Calculated properties

At the HSE06 level, CsNaTe (F-43m) shows a computed Eg of 2.37 eV.